DFT results

(310) BiPdO4 surface (No. 65) by r2SCAN => workfunction 6.1 eV
(100) TaMnSb surface (No. 216) by r2SCAN => workfunction 3.4 eV
Ti4NiHg4 (I4/mmm), (001) surface, no spin by r2SCAN => workfunction 4.3 eV
(011) Nb2N3 surface (No. 71) by r2SCAN => workfunction 4.5 eV
(11-2) BaPd2Bi2 surface (No. 11) by r²SCAN+rVV10 => workfunction 3.7 eV
HfTaB3 (Cmcm), (010) surface by r2SCAN => workfunction 4.2 eV
LaOs (P63/mmc), (11-20) surface by LDA => workfunction 3.2 eV
(01-15) TaNb2C2 surface (No. 166) by r2SCAN => workfunction 4.0 eV
(210) titanium diphosphide surface (No. 62) by r2SCAN => workfunction 4.5 eV
LaThB4C2 (R-3m), (0001) surface by r2SCAN => workfunction 2.5 eV
(102) RuPt surface (No. 123) by r2SCAN => workfunction 4.9 eV
(10-12) La5Ge3 surface (No. 193) by r²SCAN+rVV10 => workfunction 3.0 eV
(110) ZrWCo4 surface (No. 216) by r2SCAN => workfunction 4.2 eV
(100) Sc2NiSi6 surface (No. 65), NM calculation by r2SCAN => workfunction 4.4 eV
ZrZnGa2 (I4/mmm), (107) surface by r2SCAN => workfunction 3.7 eV
(321) NiGa2 surface (No. 229), NM calculation by r2SCAN => workfunction 4.4 eV